Simulation summary

r²SCAN run on zinc-blende SiGe, P atom occupying a Si lattice site complexed with interstitial F (P(Si)–Fᵢ), ordered phase of the alloy, minimum-energy defect configuration at each q (remark: not checked against measurements) finished: lowest principal elastic dipole moment at charge 0 (positive sign: defect expands the lattice) = 0.7 eV, median of the three elastic dipole tensor eigenvalues for the defect with charge 0 (positive when the crystal tends to expand) = 3.3 eV, elastic dipole tensor, max. principal value (q = 0, > 0 for expansion) = 3.9 eV
DD-PBE0 run on interstitial O in amorphous In-Ga-Zn oxide (In:Ga:Zn = 2:3:1), at a site where it rests at charge 0 as a peroxide ion, with O bonded to Ga at 1.91 Å, In at 2.13 Å, and O bonded to Zn at 2.05 Å, In at 2.25 Å, In at 2.62 Å (remark: a learned potential made the glass; not checked against measurements, and a related check on crystals missed; a single hole may be bound too weakly; one site in one model) finished: effective correlation energy U_eff = -0.67 eV